Computed values

Compound; Symmetry; Functional; Remark; Enthalpy of formation [eV per atom]
Fe₂CuAl₃; P4/mmm, No. 123; DFT-PBEsol; -; -0.34
Nb₂W₃Si₃C₈; P3m1, No. 156; SevenNet-l3i5 (machine-learned potential); -; 0.21
ordered Hf₀.₅Ti₀.₅Au₄Zn₃; Cmmm, No. 65; MACE-MPA-0 (machine-learned potential); -; -0.27
LaPSe; Pnma, No. 62; PET-OMAD-S (machine-learned potential); -; -1.42
Sr₂LaTaO₆; C2/m, No. 12; DFT-PBEsol; -; -3.19
Tl₃AsO₄; P6₃, No. 173; DFT-HSE06; -; -1.11
ordered Cd₀.₈Hg₀.₂S₀.₈Se₀.₂; Cm, No. 8; AM05; doubtful: it includes the strain energy of another functional's geometry; -0.51
Hf₅In; P6̄2m, No. 189; DFT-r2SCAN; -; -0.09